Simulation summary

formula & space group & system & functional & E_strained − E_unstrained [meV per atom] & uniaxial stress σ (positive in tension) [GPa] \\
\hline
AsNb2P3 & Cm & -2.25% uniaxial strain along [001] & GGA-PBEsol & 6.552 & -5.637 \\